Simulation summary

1. Fm-3m LaS(100) on Fm-3m ScN(100): r2SCAN+rVV10 with HSE06 band edges (remark: this method failed a lab check: a barrier's change between two metals on one substrate) Φ_Bn -0.08 eV, Φ_Bp 1.01 eV
2. I4/mcm CuAl2(211) on I-42d ZnSnSb2(110): r2SCAN+rVV10 with HSE06 band edges (remark: this method failed a lab check: a barrier's change between two metals on one substrate) Φ_Bn 0.24 eV, Φ_Bp 0.12 eV
3. Ru5Si3(100) on top of t-ZrO2(001): r2SCAN+rVV10 with HSE06 band edges (remark: this method failed a lab check: a barrier's change between two metals on one substrate) Φ_Bn 1.48 eV, Φ_Bp 4.21 eV
4. V3Pt/aluminum arsenide (001) interface: r2SCAN with HSE06 band edges (remark: this method failed its lab check) Φ_Bn 0.99 eV, Φ_Bp 1.00 eV
5. P6/mmm ZrB2(10-11) on P213 ZrOS(110): r2SCAN+rVV10 with HSE06 band edges (remark: this method failed a lab check: a barrier's change between two metals on one substrate) Φ_Bn 1.04 eV, Φ_Bp 2.44 eV
6. TiB2 on β-Ga2O3(001): r2SCAN with HSE06 band edges (remark: this method failed its lab check) Φ_Bn 0.34 eV, Φ_Bp 3.85 eV
7. R-3m Ti5Al2C3(0001) on P42/nmc ZrO2(001): r2SCAN+rVV10 with HSE06 band edges (remark: this method failed a lab check: a barrier's change between two metals on one substrate) Φ_Bn 0.63 eV, Φ_Bp 5.07 eV
8. Sr2Nb5O9(001) on top of SrAs(10-10): r2SCAN+rVV10 with HSE06 band edges (remark: this method failed a lab check: a barrier's change between two metals on one substrate) Φ_Bn -0.02 eV, Φ_Bp 0.59 eV